Calculated properties

With r²SCAN, we obtain for orthorhombic PdTi2Si2 [Immm] a lowest optical phonon at the zone centre (negative if imaginary) of 147.3 cm⁻¹.
Calculations on rhombohedral Hg6S5Se [R3m] with PET-OMAD-S (machine-learned potential) yield an elastic constant C44 of 10.94 GPa, a Poisson's ratio (Hill average) of 0.390, a longitudinal speed of sound in a polycrystal of 3.098 km/s, a transverse speed of sound in a polycrystal of 1.317 km/s and an elastic Debye temperature of 149.9 K.
With PBEsol, we obtain for trigonal Ti4CSb2P [P-3m1] a bulk modulus of 138 GPa.
With HSEsol, we obtain for orthorhombic CoMn [Pmma] a volume of 9.6 Å³ per atom.
Calculations on cubic Li3SbS4 [P-43m] (-0.5% biaxial strain parallel to (001)) with PBEsol+D3(BJ) yield a theoretical smallest direct gap of 1.244 eV.
Calculations on ScZnGaGe [Pmmm] with r²SCAN yield a volume of 16.8 Å³ per atom.
Calculations on monoclinic Al2Ti5 [C2/m] (external pressure of 6 GPa) with r2SCAN+rVV10 yield a theoretical band gap of 0.00 eV.
Calculations on tetragonal Co2PtTi3 [P4/mmm] with BLYP yield a density of states within about 0.2 eV of the Fermi level of 1.112 states/eV per atom, a spin polarisation near the Fermi level of 18.56 % and a largest spin moment on one atom of 0.442 μB.
With LDA, we obtain for rhombohedral Bi [R-3m] (+0.8% biaxial strain in the (11-20) plane) a lowest optical phonon at the zone centre (negative if imaginary) of 65.70 cm⁻¹.
Calculations on tetragonal OsAgCsO4 [I-4] (at the lattice parameters of CsNaOsO4) with r²SCAN (remark: doubtful) yield a static dielectric constant of 6.6.
Calculations on cubic AgNiHf2 [Fm-3m] with OFR2 yield a volume of 17.3 Å³ per atom.
With r²SCAN, we obtain for cubic InCoMn2 [F-43m] (-0.5% biaxial strain parallel to (111)) (remark: not the ground state) a density of states within about 0.2 eV of the Fermi level of 0.759 states/eV per atom, a mean Fermi velocity of 3.202 10⁵ m/s, a spin polarisation near the Fermi level of -48.12 %, a largest spin moment on one atom of 3.794 μB, an energy relative to the unstrained cell of 0.426 meV/atom and a mean in-plane stress, positive in tension of -1.083 GPa.
Calculations on RuPdZnGa [F-43m] with PBEsol (remark: without LO-TO splitting) yield a highest zone-center phonon of 215 cm⁻¹.
Calculations on cubic IrTiLiSi [F-43m] with DSH yield a theoretical band gap of 1.79 eV.
Calculations on monoclinic GaAlY6Se4 [C2/m] (+1.5% equibiaxial strain in (001), other strain components zero) with r²SCAN yield a density of states within about 0.4 eV of the Fermi level of 0.247 states/eV per atom, an energy relative to the unstrained cell of 5.520 meV/atom and a mean in-plane stress, positive in tension of 2.286 GPa.
Calculations on trigonal PtTiS2Se2 [P-3m1] (external pressure of 4.5 GPa) with HSE06+D3(BJ) yield a theoretical band gap of 0.00 eV.